Computed values

With HSE, we obtain for ordered Hf0.5Ti0.5Mo3 (No. 65) a formation enthalpy of 0.0 eV/atom.

With SevenNet-0 (machine-learned potential), we obtain for RuCuAl (No. 164) a c44 of 23.66 GPa, a Poisson's ratio (Hill) of 0.387, a longitudinal acoustic velocity (polycrystalline average) of 5.273 km s⁻¹, an aggregate shear-wave velocity VS of 2.266 km s⁻¹ and a Debye temperature derived from elastic moduli of 323.7 K.

Calculations on AgBiOTe (P4/nmm) (+2.25% shear strain between [001] and [110]) with AM05 (remark: doubtful: the gap is so narrow that the bands may be crossed or inverted) yield a computed bandgap energy of 0.1 eV.

Calculations on AlB3N4 (No. 6) (-1.5% strain along the [001] axis, no transverse cell relaxation) with HSE yield a computed bandgap energy of 4.3 eV.

Calculations on Ni3CuPt2 (No. 12) with SevenNet-0 (machine-learned potential) yield a volume per atom of 13 Å³/atom.

With GW (G₀W₀@HSE06), we obtain for LiInTe2 (P-3m1) (+1.5% uniaxial strain along [11-20]) a computed Eg^dir of 1.717 eV. As measured, unstrained LiInTe2 (tetragonal, I-42d) has a band gap of 1.5 eV (direct).

Calculations on LaSbO4 (No. 88) with GGA-PBEsol yield a volume per atom of 14 Å³/atom.

Calculations on Zr2Si (No. 140) with GGA-PBEsol yield a formation enthalpy of -0.8 eV/atom. Experiment gives it a formation enthalpy of -0.724 eV/atom (298 K).

With r²SCAN, we obtain for Ga5N3As2 (R3m) (+2% biaxial strain in the (10-10) plane, other dimensions held) an average nearest-neighbor distance of 2.087 Å, a minimum first-shell distance around N of 1.951 Å and a maximum distance from N to its first-shell neighbors of 2.138 Å.

Calculations on monoclinic Cu2SiS3 (under biaxial strain of +1.5% in the (001) plane) with GGA-PBEsol (remark: doubtful) yield a static dielectric constant κ of 11.

With PET-OMAD-S+D3(BJ) (machine-learned potential), we obtain for In2Ga2AlN5 (Imm2) a volume per atom of 12 Å³/atom.

Calculations on BaAu2SnSe4 (No. 23) with PBEsol+D3 yield an effective mass of electrons of 0.35 m₀.

With HSE, we obtain for ordered Zr0.25Ti0.75Zn (No. 99) a computed bandgap energy of 0.0 eV.

Calculations on BaSrAu4Ag2Zn4 (No. 12) (P = 1.5 GPa) with r²SCAN yield a volume per atom of 21 Å³/atom.

With HSE12s, we obtain for Hf2PdAl3 (No. 166) a frequency of the lowest Γ-point optical mode (negative values denote imaginary frequencies) of 112.2 cm-1.

With r²SCAN, we obtain for KNa2Cu3P2 (No. 166) a hole effective mass (harmonic mean over directions) of 0.327 m₀.

With HSE, we obtain for Sc2SbSe (No. 166) a c13 of 57.33 GPa, a c33 of 127.7 GPa, a c44 of 64.35 GPa, a Poisson's ratio (Hill) of 0.244, a longitudinal acoustic velocity (polycrystalline average) of 5.181 km s⁻¹ and an aggregate shear-wave velocity VS of 3.014 km s⁻¹.

With optB88-vdW, we obtain for HfPb2GeO8 (No. 65) a computed Eg^dir of 0.438 eV.

With HSE06+D3(BJ), we obtain for ordered P2Se0.5S0.5 (No. 2) a computed bandgap energy of 0.6 eV.

Calculations on Ba2O5I (No. 5) with DFT-LDA (remark: doubtful: it includes the strain energy of another functional's geometry) yield a formation enthalpy of -2.1 eV/atom.

Calculations on Au6In (C2/m) with GGA-PBEsol yield an aggregate shear-wave velocity VS of 1.136 km s⁻¹ and a Debye temperature derived from elastic moduli of 148.1 K.

Calculations on CaNi3Al2 (No. 191) with DFT-LDA yield a volume per atom of 14 Å³/atom.

Calculations on CaTlSbCl6 (No. 149) with GGA-PBEsol yield a formation enthalpy of -1.5 eV/atom.

Calculations on CsKAg2O4 (C2) (-3% biaxial strain in the (001) plane, other dimensions held) with HSE yield a computed bandgap energy of 2.8 eV.